Computed values

HgScSmTl (F-43m); r²SCAN (remark: 4f levels left out); computed energy band gap: 0.0 eV
La2O4 (C2/m); r²SCAN; computed energy band gap: 4.0 eV
Cu0.333Ag2.667AsS4 (Pmn21), random alloy; HSE06; computed energy band gap: 1.5 eV
LaPt2B2C (lanthanum platinum borocarbide) (I4/mmm); r²SCAN; computed energy band gap: 0.0 eV [measured: band gap 0 eV (LuNi2B2C type, a metal, no gap)]
Hf0.5Zr0.5Se3 (P21/m), random alloy; HSE06; computed energy band gap: 1.0 eV
ZnSn0.25Si0.75P2 (I-42d), chemically disordered alloy; HSE06; computed energy band gap: 2.0 eV
O12S3Sn2 (P-1); r2SCAN+rVV10; computed energy band gap: 3.7 eV
Y0.75Bi0.25VO4 (I41/amd), random alloy; HSE06; computed energy band gap: 4.2 eV